{"formula": "monoclinic TlNi(SO4)2", "sg": "C2/m", "xc": "r2SCAN+U", "field gradient Vzz (S) [×10²¹ V/m²]": -1.85, "field gradient's asymmetry (S)": 0.50, "quadrupole coupling size (S) [MHz]": 3.10, "highest NQR line (S) [MHz]": 1.61}
{"formula": "orthorhombic Ti4ZnC2", "sg": "Cmcm", "xc": "DFT-r2SCAN", "field gradient Vzz (Zn) [×10²¹ V/m²]": -2.37, "field gradient's asymmetry (Zn)": 0.75, "quadrupole coupling size (Zn) [MHz]": 7.00, "highest NQR line (Zn) [MHz]": 1.93, "field gradient Vzz (C) [×10²¹ V/m²]": 0.34, "field gradient's asymmetry (C)": 0.46}
{"formula": "tetragonal La2Bi", "sg": "I4/mmm", "xc": "r2SCAN+rVV10", "field gradient Vzz (Bi) [×10²¹ V/m²]": 4.34, "field gradient's asymmetry (Bi)": 0.00, "quadrupole coupling size (Bi) [MHz]": 44.3, "highest NQR line (Bi) [MHz]": 7.38}
{"formula": "rhombohedral NaAlTa(PO4)3", "sg": "R3c", "xc": "DFT-r2SCAN", "field gradient Vzz (Na) [×10²¹ V/m²]": -1.01, "field gradient's asymmetry (Na)": 0.00, "quadrupole coupling size (Na) [MHz]": 2.55, "highest NQR line (Na) [MHz]": 1.28, "field gradient Vzz (Al) [×10²¹ V/m²]": -0.062, "field gradient's asymmetry (Al)": 0.00}
{"formula": "monoclinic Na2U3Po6", "sg": "C2/m", "xc": "r2SCAN+rVV10", "field gradient Vzz (Na) [×10²¹ V/m²]": -0.05, "field gradient's asymmetry (Na)": 0.16, "quadrupole coupling size (Na) [MHz]": 0.130, "highest NQR line (Na) [MHz]": 0.065}
{"formula": "orthorhombic In2Ga6Al", "sg": "Cmmm", "xc": "DFT-r2SCAN", "field gradient Vzz (In) [×10²¹ V/m²]": -1.40, "field gradient's asymmetry (In)": 0.55, "quadrupole coupling size (In) [MHz]": 26.1, "highest NQR line (In) [MHz]": 4.24, "field gradient Vzz (Al) [×10²¹ V/m²]": 1.04, "field gradient's asymmetry (Al)": 0.27}
{"formula": "Ti5FeSb3", "sg": "P63/mcm", "xc": "DFT-r2SCAN", "field gradient Vzz (Fe) [×10²¹ V/m²]": -3.68, "field gradient's asymmetry (Fe)": 0.00, "field gradient Vzz (Sb) [×10²¹ V/m²]": -7.51, "field gradient's asymmetry (Sb)": 0.44, "quadrupole coupling size (Sb) [MHz]": 98.6, "highest NQR line (Sb) [MHz]": 28.6}
{"formula": "CrMn2CuN", "sg": "P-4m2", "xc": "DFT-r2SCAN", "field gradient Vzz (N) [×10²¹ V/m²]": -1.70, "field gradient's asymmetry (N)": 0.00, "quadrupole coupling size (N) [MHz]": 0.840, "highest NQR line (N) [MHz]": 0.630}
{"formula": "monoclinic AgNb2O6", "sg": "P21/c", "xc": "DFT-r2SCAN", "field gradient Vzz (Ag) [×10²¹ V/m²]": -11.2, "field gradient's asymmetry (Ag)": 0.31, "field gradient Vzz (Nb) [×10²¹ V/m²]": 4.63, "field gradient's asymmetry (Nb)": 0.68, "quadrupole coupling size (Nb) [MHz]": 35.8, "highest NQR line (Nb) [MHz]": 5.74}
{"formula": "monoclinic Fr2Tl2Pb", "sg": "C2/c", "xc": "DFT-r2SCAN", "field gradient Vzz (Fr) [×10²¹ V/m²]": 11.8, "field gradient's asymmetry (Fr)": 0.42, "field gradient Vzz (Tl) [×10²¹ V/m²]": 34.8, "field gradient's asymmetry (Tl)": 0.26, "field gradient Vzz (Pb) [×10²¹ V/m²]": 23.3, "field gradient's asymmetry (Pb)": 0.35}
{"formula": "Zn2GeSiP4", "sg": "I-4", "xc": "DFT-r2SCAN", "field gradient Vzz (P) [×10²¹ V/m²]": -6.38, "field gradient's asymmetry (P)": 0.93}
{"formula": "tetragonal ErFe2B2", "sg": "I4/mmm", "xc": "DFT-r2SCAN", "field gradient Vzz (Fe) [×10²¹ V/m²]": -1.43, "field gradient's asymmetry (Fe)": 0.00, "field gradient Vzz (B) [×10²¹ V/m²]": 0.36, "field gradient's asymmetry (B)": 0.00, "quadrupole coupling size (B) [MHz]": 0.354, "highest NQR line (B) [MHz]": 0.177}
{"formula": "triclinic C8H12Cl6N6O2Sn", "sg": "P-1", "xc": "r2SCAN+rVV10", "field gradient Vzz (Sn) [×10²¹ V/m²]": 2.84, "field gradient's asymmetry (Sn)": 0.69, "field gradient Vzz (O) [×10²¹ V/m²]": -13.5, "field gradient's asymmetry (O)": 0.54, "quadrupole coupling size (O) [MHz]": 8.35, "highest NQR line (O) [MHz]": 2.38}
{"formula": "C9H8N4", "sg": "P42/n", "xc": "r2SCAN+rVV10", "field gradient Vzz (N) [×10²¹ V/m²]": 0.80, "field gradient's asymmetry (N)": 0.32, "quadrupole coupling size (N) [MHz]": 0.394, "highest NQR line (N) [MHz]": 0.327}
{"formula": "LaAuAl3", "sg": "I4mm", "xc": "DFT-r2SCAN", "field gradient Vzz (La) [×10²¹ V/m²]": 6.73, "field gradient's asymmetry (La)": 0.00, "quadrupole coupling size (La) [MHz]": 33.5, "highest NQR line (La) [MHz]": 7.19}
{"formula": "WOF3", "sg": "P212121", "xc": "r2SCAN+U", "field gradient Vzz (W) [×10²¹ V/m²]": -24.3, "field gradient's asymmetry (W)": 0.13, "field gradient Vzz (O) [×10²¹ V/m²]": 3.40, "field gradient's asymmetry (O)": 0.24, "quadrupole coupling size (O) [MHz]": 2.10, "highest NQR line (O) [MHz]": 0.624}